DFT results

HSE06+SOC gives free carriers (electrons) in Bi3AsS6 (space group No. 36) a thermopower at 600 K for a doping level of 1e+18 cm⁻³ of -682 μV/K, a thermopower at 600 K for a doping level of 1e+19 cm⁻³ of -484 μV/K, a thermopower at 600 K for a doping level of 1e+20 cm⁻³ of -285 μV/K and a thermopower at 600 K for a doping level of 1e+21 cm⁻³ of -88 μV/K.

HSE06+SOC gives free carriers (electrons) in BaSb2Xe5F22 (space group No. 69) a thermopower at 600 K for a doping level of 1e+18 cm⁻³ of -615 μV/K, a thermopower at 600 K for a doping level of 1e+19 cm⁻³ of -417 μV/K, a thermopower at 600 K for a doping level of 1e+20 cm⁻³ of -224 μV/K and a thermopower at 600 K for a doping level of 1e+21 cm⁻³ of -49 μV/K.

HSE06+SOC predicts that hole transport in Ca2MgO3 (space group No. 71) has a thermopower at 600 K for a doping level of 1e+18 cm⁻³ of 722 μV/K, a thermopower at 600 K for a doping level of 1e+19 cm⁻³ of 524 μV/K, a thermopower at 600 K for a doping level of 1e+20 cm⁻³ of 331 μV/K and a thermopower at 600 K for a doping level of 1e+21 cm⁻³ of 165 μV/K.

HSE06+SOC predicts that free carriers (electrons) in chalcopyrite AgAlS2 (space group No. 122) has a thermopower at 600 K for a doping level of 1e+18 cm⁻³ of -401 μV/K, a thermopower at 600 K for a doping level of 1e+19 cm⁻³ of -211 μV/K and a thermopower at 600 K for a doping level of 1e+20 cm⁻³ of -70 μV/K.

r2SCAN+SOC gives free carriers (electrons) in ordered Mg0.5Zn0.5O (space group No. 166) a thermopower at 600 K for a doping level of 1e+18 cm⁻³ of -429 μV/K, a thermopower at 600 K for a doping level of 1e+19 cm⁻³ of -237 μV/K and a thermopower at 600 K for a doping level of 1e+20 cm⁻³ of -83 μV/K.

HSE06+SOC gives free carriers (electrons) in Mg2ZnN2 (space group No. 12) a thermopower at 600 K for a doping level of 1e+18 cm⁻³ of -400 μV/K, a thermopower at 600 K for a doping level of 1e+19 cm⁻³ of -210 μV/K and a thermopower at 600 K for a doping level of 1e+20 cm⁻³ of -71 μV/K.

HSE06+SOC predicts that hole transport in low-temperature monoclinic BaBiO3 (space group No. 14) has a thermopower at 600 K for a doping level of 1e+18 cm⁻³ of 558 μV/K, a thermopower at 600 K for a doping level of 1e+19 cm⁻³ of 492 μV/K, a thermopower at 600 K for a doping level of 1e+20 cm⁻³ of 295 μV/K and a thermopower at 600 K for a doping level of 1e+21 cm⁻³ of 103 μV/K.

r2SCAN+SOC gives holes in BaY2F8 (space group C2/m) (remark: The holes are so heavy that they may hop rather than move in bands, which the calculation assumes) a thermopower at 600 K for a doping level of 1e+18 cm⁻³ of 811 μV/K, a thermopower at 600 K for a doping level of 1e+19 cm⁻³ of 613 μV/K, a thermopower at 600 K for a doping level of 1e+20 cm⁻³ of 414 μV/K and a thermopower at 600 K for a doping level of 1e+21 cm⁻³ of 215 μV/K.

HSE06+SOC gives free carriers (electrons) in novgorodovaite (Ca2(C2O4)Cl2·2H2O) a thermopower at 600 K for a doping level of 1e+18 cm⁻³ of -746 μV/K, a thermopower at 600 K for a doping level of 1e+19 cm⁻³ of -547 μV/K, a thermopower at 600 K for a doping level of 1e+20 cm⁻³ of -349 μV/K and a thermopower at 600 K for a doping level of 1e+21 cm⁻³ of -151 μV/K.

HSE06+SOC predicts that free carriers (electrons) in MgTiNi2Sb2 (space group No. 122) has a thermopower at 600 K for a doping level of 1e+18 cm⁻³ of -392 μV/K, a thermopower at 600 K for a doping level of 1e+19 cm⁻³ of -465 μV/K, a thermopower at 600 K for a doping level of 1e+20 cm⁻³ of -276 μV/K and a thermopower at 600 K for a doping level of 1e+21 cm⁻³ of -113 μV/K.

HSE06+SOC gives hole transport in Ca2GaGeN (space group No. 11) a thermopower at 600 K for a doping level of 1e+18 cm⁻³ of 313 μV/K, a thermopower at 600 K for a doping level of 1e+19 cm⁻³ of 292 μV/K and a thermopower at 600 K for a doping level of 1e+20 cm⁻³ of 131 μV/K.

r2SCAN+SOC predicts that free carriers (electrons) in MgSn2O5 (space group No. 63) has a thermopower at 600 K for a doping level of 1e+18 cm⁻³ of -429 μV/K, a thermopower at 600 K for a doping level of 1e+19 cm⁻³ of -236 μV/K and a thermopower at 600 K for a doping level of 1e+20 cm⁻³ of -83 μV/K.

HSE06+SOC gives hole transport in Ca4SiN4 (space group No. 14) a thermopower at 600 K for a doping level of 1e+18 cm⁻³ of 747 μV/K, a thermopower at 600 K for a doping level of 1e+19 cm⁻³ of 549 μV/K, a thermopower at 600 K for a doping level of 1e+20 cm⁻³ of 351 μV/K and a thermopower at 600 K for a doping level of 1e+21 cm⁻³ of 156 μV/K.

HSE06+SOC gives hole transport in MgBeSe2 (space group No. 8) a thermopower at 600 K for a doping level of 1e+18 cm⁻³ of 612 μV/K, a thermopower at 600 K for a doping level of 1e+19 cm⁻³ of 416 μV/K, a thermopower at 600 K for a doping level of 1e+20 cm⁻³ of 233 μV/K and a thermopower at 600 K for a doping level of 1e+21 cm⁻³ of 100 μV/K.

HSE06+SOC gives holes in Sr3P4O13 (space group P-1) (remark: The holes are so heavy that they may hop rather than move in bands, which the calculation assumes) a thermopower at 600 K for a doping level of 1e+18 cm⁻³ of 745 μV/K, a thermopower at 600 K for a doping level of 1e+19 cm⁻³ of 546 μV/K, a thermopower at 600 K for a doping level of 1e+20 cm⁻³ of 347 μV/K and a thermopower at 600 K for a doping level of 1e+21 cm⁻³ of 142 μV/K.

HSE06+SOC gives hole transport in CdIn4P4S (space group No. 160) a thermopower at 600 K for a doping level of 1e+18 cm⁻³ of 561 μV/K, a thermopower at 600 K for a doping level of 1e+19 cm⁻³ of 365 μV/K, a thermopower at 600 K for a doping level of 1e+20 cm⁻³ of 184 μV/K and a thermopower at 600 K for a doping level of 1e+21 cm⁻³ of 64 μV/K.